Relaxed structures from a DFT study of Co substituting for Al at the coincidence interface of IrAl(110) with O-terminated α-quartz SiO2(0001)

They can include metastable forms and reference structures, such as a clean host or a free molecule. Learned potentials proposed many of the starting structures, and made any amorphous part.

A periodic cell (Al62CoIr63O72Si30, net moment 2.7 μB), relaxed in r2SCAN with the first 38 atoms held:
228
Lattice="0 8.4671 0 -14.9678 0 0 -0.5509 -0.9643 24.3807" pbc="T T T"
Al -13.237 5.798 0.03
Ir -11.654 3.869 0.143
Al -4.306 5.952 0.079
Ir -8.662 8.091 0.149
Ir -5.742 3.913 0.219
Ir -14.893 3.962 0.206
Ir -8.649 4.043 0.19
Ir -2.746 4.045 0.237
Ir -14.695 8.234 0.212
Ir -11.917 8.236 0.198
Ir -2.844 8.154 0.217
Ir -5.69 8.269 0.213
Si -12.215 1.579 21.498
Si -9.733 5.807 21.552
Si -14.733 5.739 21.717
Si -7.29 1.727 21.75
Si -2.18 1.705 21.793
Si -4.706 5.992 21.775
O -13.592 0.952 21.983
O -0.994 4.904 22.312
O -10.976 5.304 22.412
O -5.91 1.82 22.624
O -8.476 5.984 22.592
O -3.346 6.146 22.655
O -8.473 1.477 22.832
O -11.264 1.665 22.831
O -3.3 1.253 22.92
O -0.937 1.65 22.893
O -5.817 5.534 22.92
O -13.713 5.913 22.992
Al -14.182 0.908 23.604
Al -2.096 5.154 23.636
Al -4.886 0.878 23.799
Al -7.585 5.045 23.811
Al -10.874 5.057 24.145
Al -10.785 0.637 24.218
Al -1.925 0.715 24.338
Al -7.863 0.76 24.372
Al -13.234 3.766 2.09
Al -10.236 3.793 2.135
Al -10.265 8.016 2.075
Al -1.264 8.022 2.146
Ir -14.763 1.715 2.199
Ir -11.739 1.673 2.182
Ir -8.773 1.664 2.152
Ir -5.775 1.69 2.212
Ir -2.779 1.679 2.188
Al -7.261 3.803 2.173
Al -4.265 3.782 2.193
Al -1.294 3.816 2.226
Ir -14.74 5.908 2.186
Ir -11.759 5.903 2.156
Ir -8.777 5.918 2.181
Ir -5.779 5.915 2.195
Ir -2.764 5.939 2.235
Al -13.273 8.043 2.213
Al -7.258 8.011 2.167
Al -4.275 8.044 2.222
Al -13.247 1.692 4.249
Al -10.278 1.681 4.233
Al -7.268 1.682 4.249
Al -13.263 5.919 4.239
Al -10.253 5.919 4.235
Al -7.281 5.923 4.247
Al -4.268 1.688 4.267
Al -1.28 1.691 4.252
Ir -14.739 3.798 4.305
Ir -11.759 3.805 4.274
Ir -8.765 3.782 4.279
Ir -5.772 3.803 4.3
Ir -2.778 3.806 4.308
Al -4.272 5.928 4.259
Al -1.261 5.931 4.274
Ir -14.755 8.046 4.304
Ir -11.755 8.017 4.279
Ir -8.775 8.039 4.277
Ir -5.775 8.029 4.302
Ir -2.763 8.038 4.316
Ir -8.757 5.905 6.35
Ir -14.749 1.677 6.389
Ir -11.757 1.678 6.358
Ir -8.775 1.681 6.355
Ir -5.763 1.67 6.363
Ir -2.768 1.689 6.371
Al -13.263 3.803 6.423
Al -10.262 3.795 6.403
Al -7.245 3.799 6.411
Al -4.285 3.802 6.413
Al -1.256 3.804 6.42
Ir -14.747 5.93 6.383
Ir -11.761 5.915 6.356
Ir -5.77 5.924 6.366
Ir -2.765 5.915 6.37
Al -13.254 8.036 6.437
Al -10.275 8.033 6.396
Al -7.273 8.032 6.414
Al -4.249 8.037 6.427
Al -1.281 8.042 6.462
Al -7.268 1.7 8.441
Ir -11.736 3.802 8.443
Ir -2.777 3.824 8.428
Al -10.241 5.925 8.437
Ir -8.783 8.036 8.438
Al -13.239 1.719 8.503
Al -10.289 1.681 8.521
Al -4.245 1.684 8.523
Al -1.291 1.693 8.541
Ir -14.773 3.826 8.492
Ir -8.741 3.805 8.457
Ir -5.734 3.81 8.474
Al -13.286 5.906 8.529
Al -7.246 5.908 8.52
Al -4.255 5.942 8.487
Al -1.282 5.949 8.548
Ir -14.721 8.044 8.529
Ir -11.76 8.037 8.491
Ir -5.778 8.036 8.463
Ir -2.778 8.052 8.493
Ir -11.717 5.833 10.445
Ir -8.777 1.645 10.487
Ir -14.73 1.728 10.508
Ir -5.798 1.684 10.458
Ir -5.733 5.906 10.524
Ir -8.761 5.967 10.504
Al -7.295 -0.41 10.631
Ir -2.827 1.491 10.629
Ir -11.745 1.748 10.586
Al -10.195 3.832 10.647
Ir -14.775 5.892 10.595
Ir -2.803 6.12 10.578
Ir -13.247 -0.41 10.864
Co -7.284 3.728 10.935
Ir -4.1 3.818 10.888
Ir -1.426 3.784 10.884
Al -13.285 3.752 11.181
Al -10.429 7.908 11.158
Al -4.476 7.953 11.308
Al -1.025 -0.37 11.354
Al -7.194 5.779 12.525
Al -10.019 1.667 12.592
Al -4.611 1.858 12.589
Al -12.871 6.081 12.578
Al -2.097 5.186 12.817
Al -1.064 2.252 12.888
O -10.365 -0.055 13.014
O -13.126 4.295 12.995
O -4.848 0.052 13.073
O -1.091 0.323 13.118
O -7.543 4.176 13.117
O -2.225 3.68 13.824
O -6.852 6.896 13.769
O -9.517 2.574 13.94
O -2.029 6.508 13.95
O -14.734 2.489 14.016
O -12.172 6.725 14.007
O -4.519 2.486 14.173
Si -5.834 -0.476 14.315
Si -13.734 3.656 14.413
Si -8.456 3.699 14.374
Si -11.149 7.886 14.388
Si -1.364 7.868 14.48
O -6.681 0.768 14.893
Si -3.497 3.488 14.859
O -9.261 4.984 14.939
O -11.925 0.695 14.99
O -14.5 4.915 15.077
O -4.231 4.888 15.163
O -2.253 0.426 15.37
O -12.576 3.157 15.437
O -15.055 7.446 15.411
O -10.015 7.426 15.444
O -7.455 3.189 15.545
O -4.913 7.402 15.505
Si -6.936 1.78 16.126
Si -9.504 6.049 16.119
Si -12.058 1.797 16.161
O -2.825 2.906 16.2
Si -14.578 6.088 16.18
Si -4.497 6.045 16.261
Si -2.223 1.465 16.61
O -10.621 2.012 16.866
O -13.146 6.324 16.876
O -8.135 6.313 16.935
O -5.569 1.997 16.968
O -8.08 1.188 17.103
O -0.729 1.695 17.133
O -10.632 5.5 17.133
O -3.145 6.322 17.081
O -13.11 1.29 17.29
O -5.634 5.593 17.313
O -0.656 5.612 17.33
O -3.21 0.933 17.767
Si -9.486 1.421 17.859
Si -12.027 5.751 17.897
Si -7.081 5.735 18.006
Si -14.47 1.442 18.142
Si -2.042 5.806 18.127
Si -4.668 1.482 18.202
O -9.914 -0.014 18.463
O -12.47 4.332 18.526
O -7.521 4.281 18.551
O -5.397 0.23 18.877
O -2.529 4.444 18.861
O -14.799 0.103 18.992
O -9.304 2.457 19.088
O -11.854 6.823 19.09
O -14.371 2.678 19.177
O -4.483 2.686 19.264
O -7.016 6.711 19.304
O -1.879 6.923 19.273
Si -10.825 -0.555 19.685
Si -8.44 3.653 19.721
Si -13.319 3.757 19.771
Si -3.519 3.777 19.945
Si -6.23 -0.541 19.999
Si -0.912 -0.504 20.025
O -11.601 0.695 20.307
O -9.398 4.77 20.353
O -14.116 4.981 20.445
O -1.887 0.633 20.649
O -4.483 4.877 20.641
O -7.24 0.469 20.735
O -12.383 3.068 20.882
O -7.489 3.087 20.912
O -9.944 7.249 20.854
O -2.628 3.07 21.105
O -5.176 7.373 21.111
O -15.149 7.219 21.242

A periodic cell (Al62CoIr63O72Si30, net moment 2.8 μB), relaxed in r2SCAN with the first 38 atoms held:
228
Lattice="0 8.4671 0 -14.9678 0 0 -0.5509 -0.9643 24.3807" pbc="T T T"
Al -13.237 5.798 0.03
Ir -11.654 3.869 0.143
Al -4.306 5.952 0.079
Ir -8.662 8.091 0.149
Ir -5.742 3.913 0.219
Ir -14.893 3.962 0.206
Ir -8.649 4.043 0.19
Ir -2.746 4.045 0.237
Ir -14.695 8.234 0.212
Ir -11.917 8.236 0.198
Ir -2.844 8.154 0.217
Ir -5.69 8.269 0.213
Si -12.215 1.579 21.498
Si -9.733 5.807 21.552
Si -14.733 5.739 21.717
Si -7.29 1.727 21.75
Si -2.18 1.705 21.793
Si -4.706 5.992 21.775
O -13.592 0.952 21.983
O -0.994 4.904 22.312
O -10.976 5.304 22.412
O -5.91 1.82 22.624
O -8.476 5.984 22.592
O -3.346 6.146 22.655
O -8.473 1.477 22.832
O -11.264 1.665 22.831
O -3.3 1.253 22.92
O -0.937 1.65 22.893
O -5.817 5.534 22.92
O -13.713 5.913 22.992
Al -14.182 0.908 23.604
Al -2.096 5.154 23.636
Al -4.886 0.878 23.799
Al -7.585 5.045 23.811
Al -10.874 5.057 24.145
Al -10.785 0.637 24.218
Al -1.925 0.715 24.338
Al -7.863 0.76 24.372
Al -13.238 3.765 2.092
Al -10.241 3.792 2.136
Al -10.269 8.015 2.075
Al -1.267 8.02 2.147
Ir -14.768 1.714 2.202
Ir -11.745 1.672 2.185
Ir -8.779 1.664 2.15
Ir -5.779 1.689 2.21
Ir -2.783 1.678 2.188
Al -7.265 3.802 2.172
Al -4.267 3.78 2.193
Al -1.297 3.815 2.227
Ir -14.744 5.906 2.189
Ir -11.764 5.902 2.158
Ir -8.782 5.917 2.181
Ir -5.782 5.914 2.193
Ir -2.768 5.938 2.236
Al -13.278 8.042 2.214
Al -7.261 8.009 2.166
Al -4.277 8.042 2.221
Al -10.285 1.681 4.233
Al -7.275 1.68 4.246
Al -13.271 5.916 4.244
Al -10.262 5.918 4.237
Al -7.288 5.921 4.244
Al -13.255 1.691 4.252
Al -4.275 1.686 4.267
Al -1.288 1.689 4.254
Ir -14.748 3.796 4.312
Ir -11.767 3.804 4.279
Ir -8.772 3.78 4.277
Ir -5.78 3.8 4.298
Ir -2.785 3.803 4.309
Al -4.28 5.925 4.259
Al -1.269 5.929 4.278
Ir -14.761 8.044 4.309
Ir -11.764 8.016 4.282
Ir -8.782 8.038 4.273
Ir -5.781 8.027 4.299
Ir -2.771 8.036 4.316
Ir -8.763 5.906 6.344
Ir -14.761 1.674 6.395
Ir -11.768 1.677 6.363
Ir -8.781 1.682 6.352
Ir -5.774 1.667 6.363
Ir -2.779 1.685 6.371
Al -13.277 3.803 6.431
Al -10.275 3.795 6.402
Al -7.256 3.797 6.409
Al -4.298 3.799 6.407
Al -1.268 3.8 6.43
Ir -14.759 5.928 6.392
Ir -11.772 5.914 6.365
Ir -5.782 5.92 6.366
Ir -2.78 5.911 6.371
Al -13.263 8.033 6.448
Al -10.282 8.033 6.389
Al -7.28 8.03 6.406
Al -4.262 8.031 6.428
Al -1.298 8.039 6.46
Ir -8.763 3.802 8.441
Ir -2.809 3.82 8.426
Al -10.231 5.923 8.426
Ir -8.783 8.043 8.426
Al -13.249 1.717 8.492
Al -10.295 1.684 8.51
Al -7.27 1.7 8.461
Al -4.259 1.677 8.517
Ir -14.787 3.827 8.516
Ir -11.757 3.809 8.462
Ir -5.75 3.802 8.467
Al -13.305 5.907 8.543
Al -7.262 5.9 8.531
Al -4.281 5.939 8.499
Al -1.306 5.943 8.544
Ir -14.749 8.042 8.531
Ir -11.752 8.032 8.501
Ir -5.798 8.026 8.464
Ir -2.797 8.043 8.492
Al -1.311 1.692 8.55
Ir -11.686 5.874 10.429
Ir -5.768 1.647 10.48
Ir -14.725 1.717 10.495
Ir -11.765 1.696 10.546
Ir -8.789 1.684 10.494
Ir -8.771 5.949 10.53
Al -7.323 -0.395 10.611
Ir -2.85 1.468 10.634
Al -10.245 3.818 10.641
Ir -14.832 5.898 10.604
Ir -5.768 5.867 10.554
Ir -2.818 6.097 10.581
Ir -13.265 8.019 10.819
Co -13.245 3.798 10.933
Ir -4.115 3.799 10.903
Ir -1.453 3.753 10.872
Al -7.216 3.63 11.148
Al -10.387 7.929 11.144
Al -4.499 7.906 11.33
Al -1.046 -0.368 11.354
Al -7.253 5.898 12.532
Al -9.88 1.65 12.613
Al -4.568 1.808 12.604
Al -12.843 5.96 12.569
Al -2.06 5.195 12.81
Al -1.051 2.268 12.897
O -10.369 -0.025 13.009
O -7.505 4.167 13.009
O -4.839 0.012 13.102
O -1.081 0.328 13.111
O -13.062 4.275 13.06
O -2.209 3.691 13.82
O -2.019 6.516 13.943
O -12.184 6.753 13.95
O -6.862 6.884 13.856
O -14.724 2.471 14.021
O -9.439 2.573 13.971
O -4.49 2.474 14.174
Si -5.82 -0.483 14.355
Si -13.724 3.647 14.414
Si -8.383 3.712 14.35
Si -11.165 7.895 14.371
Si -1.344 7.871 14.476
O -6.658 0.779 14.905
Si -3.476 3.49 14.857
O -9.156 5.027 14.871
O -11.926 0.695 15
O -14.536 4.883 15.094
O -4.228 4.883 15.165
O -2.234 0.43 15.367
O -15.042 7.436 15.41
O -10.019 7.418 15.413
O -12.604 3.147 15.489
O -7.343 3.234 15.489
O -4.897 7.405 15.544
Si -6.897 1.814 16.121
Si -9.477 6.053 16.083
Si -12.067 1.787 16.18
O -2.802 2.91 16.197
Si -14.569 6.072 16.174
Si -4.481 6.033 16.274
Si -2.202 1.467 16.608
O -13.119 6.299 16.842
O -10.624 2.013 16.872
O -8.126 6.321 16.927
O -5.54 2.013 16.975
O -8.074 1.267 17.08
O -0.711 1.692 17.135
O -10.611 5.459 17.067
O -3.123 6.301 17.082
O -13.095 1.252 17.318
O -5.624 5.584 17.321
O -0.626 5.63 17.359
O -3.191 0.934 17.764
Si -9.476 1.445 17.857
Si -11.994 5.736 17.859
Si -7.074 5.739 18.003
Si -2.022 5.803 18.139
Si -14.459 1.438 18.153
Si -4.645 1.483 18.208
O -9.868 0.004 18.471
O -12.438 4.337 18.531
O -7.521 4.287 18.546
O -5.386 0.232 18.874
O -2.51 4.439 18.87
O -14.8 0.107 19.01
O -11.801 6.828 19.031
O -9.306 2.473 19.093
O -14.355 2.688 19.171
O -4.465 2.682 19.274
O -7.013 6.72 19.296
O -1.886 6.924 19.283
Si -10.804 -0.547 19.673
Si -8.435 3.661 19.724
Si -13.303 3.766 19.768
Si -6.224 -0.536 19.996
Si -0.917 -0.504 20.033
Si -3.507 3.781 19.952
O -11.603 0.688 20.304
O -9.393 4.777 20.351
O -14.104 4.988 20.445
O -1.896 0.634 20.649
O -4.478 4.88 20.638
O -7.235 0.474 20.728
O -12.376 3.068 20.882
O -7.485 3.091 20.913
O -9.944 7.249 20.854
O -2.621 3.077 21.116
O -5.176 7.373 21.11
O -15.155 7.22 21.251

A periodic cell (Al62CoIr63O72Si30, net moment 3.5 μB), relaxed in r2SCAN with the first 38 atoms held:
228
Lattice="0 8.4671 0 -14.9678 0 0 -0.5509 -0.9643 24.3807" pbc="T T T"
Al -13.237 5.798 0.03
Ir -11.654 3.869 0.143
Al -4.306 5.952 0.079
Ir -8.662 8.091 0.149
Ir -5.742 3.913 0.219
Ir -14.893 3.962 0.206
Ir -8.649 4.043 0.19
Ir -2.746 4.045 0.237
Ir -14.695 8.234 0.212
Ir -11.917 8.236 0.198
Ir -2.844 8.154 0.217
Ir -5.69 8.269 0.213
Si -12.215 1.579 21.498
Si -9.733 5.807 21.552
Si -14.733 5.739 21.717
Si -7.29 1.727 21.75
Si -2.18 1.705 21.793
Si -4.706 5.992 21.775
O -13.592 0.952 21.983
O -0.994 4.904 22.312
O -10.976 5.304 22.412
O -5.91 1.82 22.624
O -8.476 5.984 22.592
O -3.346 6.146 22.655
O -8.473 1.477 22.832
O -11.264 1.665 22.831
O -3.3 1.253 22.92
O -0.937 1.65 22.893
O -5.817 5.534 22.92
O -13.713 5.913 22.992
Al -14.182 0.908 23.604
Al -2.096 5.154 23.636
Al -4.886 0.878 23.799
Al -7.585 5.045 23.811
Al -10.874 5.057 24.145
Al -10.785 0.637 24.218
Al -1.925 0.715 24.338
Al -7.863 0.76 24.372
Al -13.236 3.768 2.089
Al -10.236 3.795 2.134
Al -10.263 8.019 2.075
Al -1.267 8.024 2.147
Ir -14.766 1.718 2.198
Ir -11.74 1.675 2.18
Ir -8.772 1.666 2.151
Ir -5.775 1.692 2.215
Ir -2.782 1.681 2.191
Al -7.259 3.806 2.173
Al -4.265 3.784 2.195
Al -1.297 3.818 2.227
Ir -14.743 5.91 2.185
Ir -11.758 5.905 2.153
Ir -8.775 5.92 2.181
Ir -5.777 5.917 2.2
Ir -2.767 5.941 2.239
Al -13.275 8.046 2.213
Al -7.256 8.013 2.169
Al -4.275 8.046 2.225
Al -13.248 1.696 4.245
Al -10.278 1.685 4.23
Al -13.263 5.922 4.234
Al -10.253 5.923 4.233
Al -7.269 1.685 4.251
Al -4.269 1.691 4.273
Al -1.282 1.695 4.253
Ir -14.742 3.802 4.303
Ir -11.76 3.809 4.27
Ir -8.765 3.786 4.276
Ir -5.773 3.806 4.307
Ir -2.781 3.809 4.314
Al -7.28 5.927 4.252
Al -4.274 5.931 4.268
Al -1.267 5.934 4.278
Ir -14.757 8.05 4.303
Ir -11.755 8.021 4.275
Ir -8.774 8.043 4.277
Ir -5.774 8.033 4.311
Ir -2.766 8.041 4.324
Ir -8.76 5.913 6.348
Ir -14.75 1.684 6.384
Ir -11.757 1.683 6.353
Ir -8.776 1.689 6.353
Ir -5.766 1.677 6.375
Ir -2.769 1.695 6.379
Al -13.264 3.807 6.416
Al -10.266 3.803 6.395
Al -7.251 3.805 6.413
Al -4.289 3.809 6.429
Al -1.258 3.809 6.423
Ir -14.746 5.934 6.376
Ir -11.762 5.921 6.352
Ir -5.772 5.927 6.383
Ir -2.771 5.919 6.387
Al -13.253 8.042 6.429
Al -10.274 8.039 6.394
Al -7.274 8.037 6.418
Al -4.25 8.04 6.446
Al -1.286 8.047 6.464
Ir -11.741 3.809 8.437
Ir -8.761 3.814 8.441
Ir -2.782 3.825 8.447
Al -10.245 5.935 8.442
Ir -8.778 8.048 8.437
Al -13.237 1.724 8.496
Al -10.292 1.688 8.518
Al -7.28 1.703 8.455
Al -4.247 1.688 8.512
Al -1.278 1.695 8.536
Ir -14.769 3.831 8.491
Ir -5.76 3.809 8.486
Al -13.283 5.912 8.517
Al -7.267 5.916 8.528
Al -4.272 5.947 8.522
Al -1.264 5.954 8.527
Ir -11.76 8.045 8.485
Ir -5.784 8.041 8.497
Ir -14.717 8.051 8.513
Ir -2.778 8.058 8.522
Ir -11.735 5.841 10.444
Ir -14.714 1.723 10.508
Ir -8.786 1.687 10.498
Ir -5.778 1.719 10.464
Ir -8.776 5.965 10.528
Ir -2.743 6.092 10.542
Al -7.291 -0.378 10.644
Ir -2.805 1.547 10.609
Ir -11.751 1.751 10.582
Al -10.224 3.845 10.639
Ir -5.806 5.84 10.55
Ir -14.761 5.91 10.585
Ir -13.252 -0.411 10.862
Ir -4.089 3.837 10.871
Ir -1.414 3.788 10.885
Co -4.399 7.964 10.962
Al -10.416 7.908 11.149
Al -7.248 3.638 11.179
Al -13.303 3.761 11.181
Al -1.093 -0.357 11.34
Al -4.552 1.606 12.588
Al -10.014 1.67 12.588
Al -7.347 5.891 12.554
Al -12.874 6.082 12.583
Al -2.074 5.169 12.815
Al -1.056 2.25 12.885
O -10.368 -0.047 13.009
O -7.542 4.15 13.017
O -13.131 4.297 12.997
O -4.881 -0.049 13.133
O -1.108 0.326 13.115
O -2.21 3.666 13.818
O -9.504 2.576 13.941
O -2.014 6.493 13.934
O -6.909 6.843 13.878
O -14.722 2.474 14.012
O -12.155 6.715 14.008
O -4.503 2.468 14.071
Si -8.427 3.683 14.35
Si -5.848 -0.523 14.353
Si -13.733 3.648 14.412
Si -11.138 7.882 14.386
Si -1.363 7.855 14.472
Si -3.51 3.455 14.815
O -6.699 0.73 14.93
O -9.181 5.008 14.883
O -11.912 0.685 15
O -4.253 4.849 15.145
O -14.506 4.9 15.082
O -2.256 0.389 15.382
O -12.568 3.152 15.429
O -15.045 7.435 15.396
O -9.989 7.421 15.427
O -7.391 3.191 15.483
O -4.95 7.361 15.568
Si -6.922 1.781 16.124
Si -9.468 6.044 16.094
Si -12.063 1.793 16.163
O -2.858 2.867 16.165
Si -14.567 6.083 16.176
Si -4.5 5.991 16.268
Si -2.233 1.447 16.603
O -10.633 2.02 16.878
O -13.123 6.313 16.853
O -8.112 6.298 16.93
O -5.558 2.006 16.965
O -8.085 1.255 17.112
O -0.743 1.704 17.127
O -10.613 5.471 17.081
O -3.129 6.266 17.058
O -13.125 1.288 17.281
O -5.615 5.525 17.341
O -0.629 5.62 17.343
O -3.21 0.924 17.773
Si -9.493 1.439 17.87
Si -11.999 5.738 17.867
Si -7.067 5.712 18.011
Si -14.482 1.45 18.136
Si -2.029 5.794 18.125
Si -4.665 1.483 18.202
O -9.896 -0.006 18.465
O -12.452 4.332 18.518
O -7.538 4.266 18.548
O -5.408 0.237 18.876
O -2.506 4.435 18.87
O -14.809 0.114 18.99
O -9.332 2.461 19.113
O -11.816 6.814 19.055
O -14.369 2.691 19.164
O -4.475 2.687 19.264
O -7.006 6.701 19.3
O -1.888 6.928 19.258
Si -10.814 -0.555 19.68
Si -8.45 3.651 19.729
Si -13.311 3.762 19.762
Si -3.511 3.778 19.946
Si -6.231 -0.543 19.998
Si -0.921 -0.505 20.019
O -11.609 0.683 20.307
O -9.4 4.775 20.352
O -14.104 4.982 20.447
O -4.477 4.879 20.638
O -7.241 0.466 20.736
O -1.893 0.631 20.651
O -12.379 3.064 20.872
O -7.491 3.088 20.914
O -9.942 7.25 20.855
O -2.627 3.072 21.111
O -5.176 7.373 21.11
O -15.155 7.215 21.232

A periodic cell (Al62CoIr63O72Si30, net moment 3 μB), relaxed in r2SCAN with the first 38 atoms held:
228
Lattice="0 8.4671 0 -14.9678 0 0 -0.5509 -0.9643 24.3807" pbc="T T T"
Al -13.237 5.798 0.03
Ir -11.654 3.869 0.143
Al -4.306 5.952 0.079
Ir -8.662 8.091 0.149
Ir -5.742 3.913 0.219
Ir -14.893 3.962 0.206
Ir -8.649 4.043 0.19
Ir -2.746 4.045 0.237
Ir -14.695 8.234 0.212
Ir -11.917 8.236 0.198
Ir -2.844 8.154 0.217
Ir -5.69 8.269 0.213
Si -12.215 1.579 21.498
Si -9.733 5.807 21.552
Si -14.733 5.739 21.717
Si -7.29 1.727 21.75
Si -2.18 1.705 21.793
Si -4.706 5.992 21.775
O -13.592 0.952 21.983
O -0.994 4.904 22.312
O -10.976 5.304 22.412
O -5.91 1.82 22.624
O -8.476 5.984 22.592
O -3.346 6.146 22.655
O -8.473 1.477 22.832
O -11.264 1.665 22.831
O -3.3 1.253 22.92
O -0.937 1.65 22.893
O -5.817 5.534 22.92
O -13.713 5.913 22.992
Al -14.182 0.908 23.604
Al -2.096 5.154 23.636
Al -4.886 0.878 23.799
Al -7.585 5.045 23.811
Al -10.874 5.057 24.145
Al -10.785 0.637 24.218
Al -1.925 0.715 24.338
Al -7.863 0.76 24.372
Al -13.238 3.764 2.091
Al -10.239 3.791 2.135
Al -10.267 8.015 2.075
Al -1.267 8.02 2.147
Ir -14.767 1.713 2.202
Ir -11.743 1.671 2.183
Ir -8.777 1.663 2.152
Ir -5.779 1.688 2.212
Ir -2.783 1.677 2.19
Al -7.263 3.802 2.172
Al -4.267 3.78 2.193
Al -1.297 3.814 2.227
Ir -14.743 5.906 2.189
Ir -11.762 5.901 2.157
Ir -8.78 5.916 2.181
Ir -5.781 5.913 2.196
Ir -2.767 5.937 2.237
Al -13.277 8.041 2.214
Al -7.26 8.009 2.167
Al -4.277 8.042 2.223
Al -10.282 1.679 4.234
Al -7.273 1.679 4.25
Al -13.268 5.915 4.241
Al -10.258 5.916 4.236
Al -7.287 5.92 4.248
Al -13.252 1.689 4.25
Al -4.275 1.685 4.269
Al -1.287 1.689 4.255
Ir -14.746 3.795 4.31
Ir -11.765 3.803 4.274
Ir -8.77 3.78 4.277
Ir -5.779 3.799 4.301
Ir -2.784 3.803 4.31
Al -4.279 5.924 4.262
Al -1.268 5.927 4.279
Ir -14.76 8.042 4.308
Ir -11.761 8.015 4.279
Ir -8.781 8.037 4.276
Ir -5.78 8.026 4.303
Ir -2.77 8.035 4.319
Ir -8.765 5.904 6.35
Ir -14.758 1.675 6.393
Ir -11.764 1.675 6.358
Ir -8.779 1.68 6.356
Ir -5.772 1.666 6.369
Ir -2.779 1.687 6.373
Al -13.271 3.799 6.423
Al -10.27 3.794 6.399
Al -7.255 3.796 6.411
Al -4.294 3.8 6.413
Al -1.267 3.798 6.429
Ir -14.756 5.923 6.391
Ir -11.768 5.912 6.359
Ir -5.781 5.919 6.37
Ir -2.776 5.909 6.375
Al -13.26 8.031 6.438
Al -10.281 8.031 6.393
Al -7.281 8.029 6.411
Al -4.262 8.031 6.428
Al -1.291 8.037 6.461
Ir -11.747 3.799 8.441
Ir -8.76 3.803 8.444
Ir -2.798 3.819 8.445
Al -10.245 5.925 8.446
Ir -8.785 8.04 8.432
Al -13.238 1.707 8.504
Al -10.293 1.68 8.516
Al -7.268 1.699 8.468
Al -4.257 1.674 8.526
Al -1.308 1.68 8.536
Ir -14.78 3.809 8.509
Ir -5.747 3.802 8.471
Al -13.293 5.902 8.527
Al -7.266 5.902 8.533
Al -4.281 5.939 8.5
Al -1.292 5.946 8.548
Ir -14.729 8.041 8.528
Ir -11.763 8.034 8.492
Ir -5.797 8.026 8.469
Ir -2.793 8.043 8.483
Ir -11.735 5.829 10.45
Ir -14.751 1.74 10.505
Ir -8.789 1.681 10.498
Ir -5.763 1.652 10.49
Ir -8.774 5.95 10.533
Al -7.32 -0.395 10.619
Ir -2.816 1.459 10.64
Ir -11.749 1.733 10.581
Al -10.228 3.831 10.642
Ir -14.775 5.86 10.596
Ir -5.775 5.865 10.555
Ir -2.819 6.132 10.58
Ir -13.255 -0.418 10.848
Ir -1.457 3.789 10.843
Ir -4.097 3.8 10.888
Al -7.226 3.625 11.162
Al -13.272 3.734 11.202
Al -10.425 7.895 11.162
Al -4.508 7.909 11.339
Al -0.998 -0.405 11.366
Al -7.256 5.893 12.544
Al -10.004 1.667 12.593
Al -4.521 1.801 12.615
Al -12.886 6.068 12.585
Co -1.042 2.221 12.815
Al -2.175 5.265 12.823
O -10.372 -0.047 13.016
O -7.518 4.162 13.012
O -13.139 4.283 13.005
O -4.829 0.011 13.108
O -0.951 0.135 13.089
O -2.311 3.808 13.793
O -9.491 2.593 13.931
O -6.845 6.879 13.86
O -2.114 6.514 14.025
O -12.18 6.733 14.001
O -14.704 2.435 14.079
O -4.53 2.49 14.172
Si -8.419 3.705 14.339
Si -5.814 -0.479 14.364
Si -13.736 3.639 14.433
Si -11.157 7.891 14.39
Si -1.349 7.845 14.486
Si -3.522 3.529 14.842
O -6.669 0.777 14.899
O -9.171 5.033 14.865
O -11.917 0.703 14.997
O -14.504 4.903 15.086
O -4.336 4.879 15.197
O -2.214 0.481 15.309
O -12.55 3.177 15.449
O -10.013 7.424 15.435
O -7.396 3.216 15.487
O -15.081 7.414 15.47
O -4.902 7.428 15.569
Si -6.915 1.808 16.117
Si -9.475 6.049 16.09
Si -12.06 1.806 16.169
O -2.815 2.943 16.168
Si -14.574 6.059 16.206
Si -4.492 6.049 16.294
Si -2.211 1.5 16.562
O -10.624 2.018 16.878
O -13.122 6.297 16.867
O -8.119 6.309 16.927
O -5.566 2.025 16.977
O -8.082 1.246 17.081
O -0.734 1.725 17.136
O -10.609 5.457 17.076
O -3.103 6.286 17.06
O -13.116 1.294 17.288
O -5.609 5.632 17.383
O -0.616 5.569 17.382
O -3.206 0.943 17.71
Si -9.479 1.44 17.861
Si -11.99 5.73 17.872
Si -7.077 5.749 18.024
Si -14.477 1.455 18.139
Si -2.022 5.787 18.136
Si -4.651 1.479 18.188
O -9.878 0.001 18.473
O -12.435 4.326 18.533
O -7.517 4.29 18.556
O -5.382 0.221 18.861
O -2.525 4.438 18.878
O -14.805 0.115 18.991
O -11.798 6.816 19.049
O -9.301 2.469 19.095
O -14.361 2.688 19.176
O -4.465 2.665 19.273
O -7.044 6.731 19.317
O -1.881 6.925 19.267
Si -10.805 -0.55 19.68
Si -8.435 3.661 19.728
Si -13.305 3.763 19.77
Si -6.222 -0.533 19.992
Si -0.915 -0.503 20.02
Si -3.519 3.771 19.954
O -11.605 0.687 20.305
O -9.398 4.777 20.35
O -14.1 4.986 20.448
O -1.892 0.634 20.648
O -4.49 4.869 20.646
O -7.227 0.483 20.723
O -12.376 3.068 20.884
O -7.49 3.095 20.922
O -9.941 7.254 20.862
O -2.628 3.076 21.12
O -5.174 7.371 21.105
O -15.153 7.218 21.238
